First-principles data

At the HSE06 on r²SCAN+rVV10 geometries level, a 6-layer stack of BN in Ab Bc Ca Bc Ab Bc stacking (sites lettered from the bottom, anions in capitals) (remark: not checked against measurements) shows a layer 6 contribution to the VBM (layers counted from the bottom) of 0.00 %, a conduction band minimum at M relative to the top vacuum level of -1.038 eV, a contribution of layer 1 from the bottom to the conduction band minimum of 6 %, a contribution of layer 2 from the bottom to the conduction band minimum of 17 %, a contribution of layer 3 from the bottom to the conduction band minimum of 47 % and a contribution of layer 4 from the bottom to the conduction band minimum of 20 %.